Computed values

CoCu3Al2 (space group R-3m), (11-20) surface, 5.8 Å film / GGA-PBEsol / mean distance to the nearest neighbour: 2.327 Å / distance between the film's outermost nuclei: 4.074 Å / shortest distance between two atoms: 2.300 Å
ordered In0.75Ga0.25Te0.75Se0.25 (space group Immm) / WC / theoretical band gap: 0.00 eV
Ga1 Te1 (space group R3m), sheet, thickness of 4 layers / PBE+D3(BJ) (remark: doubtful) / electron affinity: 4.19 eV
Sr2ZrSnO6 (space group C2/m) / GGA-PBE / energy of formation: -2.71 eV/atom
W2Mo2S3Se5 (space group P3m1), neutral Se-on-W antisite (next to 3 S and 3 Se), 36-atom cell / GFN1-xTB (tight binding) / theoretical gap between filled and empty levels: 0.000 eV
Al2TeSe, Sb substituting for Se in a sheet, 1 in 9 / PBE0@PBE (remark: doubtful) / theoretical widest gap near the Fermi level: 1.488 eV
Ni1 Se1 (space group P4/nmm), sheet, thickness of 3 layers / DFT-LDA / work function: 4.76 eV
ordered Sc0.8In0.2N (space group R-3m), neutral Sc vacancy (site 2 of 2), 30-atom supercell, elemental reference states / GGA-PBEsol / defect formation energy: 9.74 eV